Calculations on adsorbed Cl atom (Cl_ad) on free-standing monolayer 1T-SnS2 with DFT-HSE06 (remark: such sites, shapes and spins missed their lab check) yield a height of the Cl atom above the sheet's outer atomic plane (charge 0) of 2.22 Å, a Bader charge of the Cl atom (charge 0) of -0.30 e, a net spin moment (charge -1) of 0.0 μB, a distance from the Cl atom to its nearest neighbour, Sn (charge -1) of 2.35 Å, a height of the Cl atom above the sheet's outer atomic plane (charge -1) of 2.89 Å and a Bader charge of the Cl atom (charge -1) of -0.59 e.